Computed values

LAK predicts that Si4C3Ge in P3m1 has a DOS within ~0.2 eV of EF of 0.186 states/eV per atom.
DFT-LDA gives RuCo2NiSi8 in Cm (at 8 GPa) a theoretical bandgap of 0.00 eV.